Computed values

MgB12H12 (#148) by r²SCAN => volume per atom 9.5 A^3/atom